Calculated properties

formula & symmetry & system & theory & remark & ²⁹Si isotropic hyperfine coupling constant [MHz] & anisotropic ²⁹Si hyperfine constant b (A∥ = a + 2b) [MHz] \\
\hline
3C-SiC & F-43m & Ag on Si's site, 3C polytype, charge -1, spin 1, about C3v symmetry, nucleus: Si with 4 C at 1.84 to 1.90 Å, 1.84 Å from the atom with the most spin, mean of 6 alike & PBEsol on HSE06 geometries & the isotropic part lacks core polarization & 4.66 & -0.31 \\
α-quartz SiO₂ & - & complex formed by sulfur on the oxygen site and an interstitial hydrogen atom, charge 0, spin 1/2, about C1 symmetry, nucleus: Si with 3 O at 1.60 to 1.61 Å and 1 S at 2.08 Å, 2.91 Å from the atom with the most spin & HSE06 & this charge is never the stable one; the isotropic part lacks core polarization & -7.87 & -1.75 \\